Calculated properties

With DFT-r2SCAN, we obtain for Ga2Ge in P4/mmm an E<sub>form</sub> of 0.21 eV atom⁻¹.
Calculations on orthorhombic Ca<sub>2</sub>MoCu in Cmcm with DFT-r2SCAN yield an E<sub>form</sub> of 0.03 eV atom⁻¹.
Calculations on monoclinic Y<sub>2</sub>FeS<sub>5</sub> in P2<sub>1</sub>/c with r²SCAN+rVV10 yield an E<sub>form</sub> of -1.61 eV atom⁻¹.
With DFT-r2SCAN, we obtain for trigonal Sn<sub>5</sub>C in P-3m1 an E<sub>form</sub> of 0.09 eV atom⁻¹.
With r²SCAN+rVV10, we obtain for orthorhombic In<sub>4</sub>As<sub>2</sub>S<sub>3</sub> in Cmc2<sub>1</sub> an E<sub>form</sub> of -0.56 eV atom⁻¹.
With DFT-r2SCAN, we obtain for rhombohedral GaSi<sub>3</sub> in R-3m an E<sub>form</sub> of 0.13 eV atom⁻¹.
Calculations on HfSnWSe6 in P1 with r²SCAN+rVV10 yield an E<sub>form</sub> of -0.83 eV atom⁻¹.
Calculations on Cu2ZnNiO5 in P2/m with r²SCAN+U yield an E<sub>form</sub> of -1.04 eV atom⁻¹.